First-principles data

PdPt2Cu6 [R-3m] by r²SCAN → interband imaginary permittivity ε″ at 3 eV 10, interband imaginary permittivity ε″ at 5 eV 4.2
Sc4CBi2N [P-3m1] by r²SCAN → interband imaginary permittivity ε″ at 3 eV 11, interband imaginary permittivity ε″ at 5 eV 8.9
Rh4Pd [Immm] by r²SCAN → interband imaginary permittivity ε″ at 0.5 eV 228, interband imaginary permittivity ε″ at 0.75 eV 98, interband imaginary permittivity ε″ at 1 eV 67, interband imaginary permittivity ε″ at 1.25 eV 50, interband imaginary permittivity ε″ at 1.5 eV 42, interband imaginary permittivity ε″ at 2 eV 26
NiCrN2 [I-42d] by r²SCAN → interband imaginary permittivity ε″ at 3 eV 12, interband imaginary permittivity ε″ at 5 eV 7.0
La2Rh3IrSn4 [P-4m2] by r²SCAN → interband imaginary permittivity ε″ at 0.5 eV 61, interband imaginary permittivity ε″ at 0.75 eV 50, interband imaginary permittivity ε″ at 1 eV 33, interband imaginary permittivity ε″ at 1.25 eV 23, interband imaginary permittivity ε″ at 1.5 eV 16, interband imaginary permittivity ε″ at 2 eV 15
V4CuAuC2 [P-6m2] by r²SCAN → interband imaginary permittivity ε″ at 3 eV 14, interband imaginary permittivity ε″ at 5 eV 10
Ba2Rh2In3 [C2/m] by r²SCAN → interband imaginary permittivity ε″ at 3 eV 10, interband imaginary permittivity ε″ at 5 eV 5.2
Ca2ZnGa [Amm2] by r²SCAN → interband imaginary permittivity ε″ at 0.5 eV 45, interband imaginary permittivity ε″ at 0.75 eV 30, interband imaginary permittivity ε″ at 1 eV 29, interband imaginary permittivity ε″ at 1.25 eV 30, interband imaginary permittivity ε″ at 1.5 eV 24, interband imaginary permittivity ε″ at 2 eV 10
NiGeTe [P21/c] by r²SCAN → interband imaginary permittivity ε″ at 0.5 eV 42, interband imaginary permittivity ε″ at 0.75 eV 33, interband imaginary permittivity ε″ at 1 eV 28, interband imaginary permittivity ε″ at 1.25 eV 32, interband imaginary permittivity ε″ at 1.5 eV 30, interband imaginary permittivity ε″ at 2 eV 32
LaPdGa2Ge [Imm2] by r²SCAN → interband imaginary permittivity ε″ at 0.5 eV 6.4, interband imaginary permittivity ε″ at 0.75 eV 33, interband imaginary permittivity ε″ at 1 eV 41, interband imaginary permittivity ε″ at 1.25 eV 39, interband imaginary permittivity ε″ at 1.5 eV 28, interband imaginary permittivity ε″ at 2 eV 23
Zr2Se2S [C2/c] by r²SCAN → interband imaginary permittivity ε″ at 3 eV 8.1, interband imaginary permittivity ε″ at 5 eV 7.0
AcRh3Sn2 [P6/mmm] by r²SCAN → interband imaginary permittivity ε″ at 3 eV 9.4, interband imaginary permittivity ε″ at 5 eV 8.1
VRe [Pm-3m] by r²SCAN → interband imaginary permittivity ε″ at 0.5 eV 169, interband imaginary permittivity ε″ at 0.75 eV 70, interband imaginary permittivity ε″ at 1 eV 37, interband imaginary permittivity ε″ at 1.25 eV 26, interband imaginary permittivity ε″ at 1.5 eV 28, interband imaginary permittivity ε″ at 2 eV 24
PaH2Te [Pmmn] by r²SCAN → interband imaginary permittivity ε″ at 3 eV 16, interband imaginary permittivity ε″ at 5 eV 12
SrCu2Sb2 [P4/nmm] by r²SCAN → interband imaginary permittivity ε″ at 0.5 eV 29, interband imaginary permittivity ε″ at 0.75 eV 18, interband imaginary permittivity ε″ at 1 eV 12, interband imaginary permittivity ε″ at 1.25 eV 5.6, interband imaginary permittivity ε″ at 1.5 eV 3.8, interband imaginary permittivity ε″ at 2 eV 5.6
Y2Pt2Ag [P4/mbm] by r²SCAN → interband imaginary permittivity ε″ at 3 eV 12, interband imaginary permittivity ε″ at 5 eV 6.6
ScAlSn [Cmcm] by r²SCAN → interband imaginary permittivity ε″ at 0.5 eV 35, interband imaginary permittivity ε″ at 0.75 eV 41, interband imaginary permittivity ε″ at 1 eV 34, interband imaginary permittivity ε″ at 1.25 eV 34, interband imaginary permittivity ε″ at 1.5 eV 30, interband imaginary permittivity ε″ at 2 eV 21
Sc2MgZn3 [P4/mmm] by r²SCAN → interband imaginary permittivity ε″ at 0.5 eV 33, interband imaginary permittivity ε″ at 0.75 eV 44, interband imaginary permittivity ε″ at 1 eV 37, interband imaginary permittivity ε″ at 1.25 eV 35, interband imaginary permittivity ε″ at 1.5 eV 31, interband imaginary permittivity ε″ at 2 eV 19
Y3Zn2Ga7 [Cmmm] by r²SCAN → interband imaginary permittivity ε″ at 0.5 eV 82, interband imaginary permittivity ε″ at 0.75 eV 47, interband imaginary permittivity ε″ at 1 eV 29, interband imaginary permittivity ε″ at 1.25 eV 23, interband imaginary permittivity ε″ at 1.5 eV 26, interband imaginary permittivity ε″ at 2 eV 26
CaLaRh2As2 [Imm2] by r²SCAN → interband imaginary permittivity ε″ at 0.5 eV 49, interband imaginary permittivity ε″ at 0.75 eV 25, interband imaginary permittivity ε″ at 1 eV 30, interband imaginary permittivity ε″ at 1.25 eV 21, interband imaginary permittivity ε″ at 1.5 eV 21, interband imaginary permittivity ε″ at 2 eV 17
BaCaPdSi3 [Fmmm] by r²SCAN → interband imaginary permittivity ε″ at 3 eV 13, interband imaginary permittivity ε″ at 5 eV 5.6
ScCu3 [Pmmn] by r²SCAN → interband imaginary permittivity ε″ at 0.5 eV 76, interband imaginary permittivity ε″ at 0.75 eV 37, interband imaginary permittivity ε″ at 1 eV 26, interband imaginary permittivity ε″ at 1.25 eV 19, interband imaginary permittivity ε″ at 1.5 eV 15, interband imaginary permittivity ε″ at 2 eV 13
WPd5Au4 [P4/mmm] by r²SCAN → interband imaginary permittivity ε″ at 0.5 eV 76, interband imaginary permittivity ε″ at 0.75 eV 65, interband imaginary permittivity ε″ at 1 eV 44, interband imaginary permittivity ε″ at 1.25 eV 33, interband imaginary permittivity ε″ at 1.5 eV 26, interband imaginary permittivity ε″ at 2 eV 17
Ti2Ni4Zn3 [C2/m] by r²SCAN → interband imaginary permittivity ε″ at 0.5 eV 54, interband imaginary permittivity ε″ at 0.75 eV 43, interband imaginary permittivity ε″ at 1 eV 42, interband imaginary permittivity ε″ at 1.25 eV 33, interband imaginary permittivity ε″ at 1.5 eV 29, interband imaginary permittivity ε″ at 2 eV 25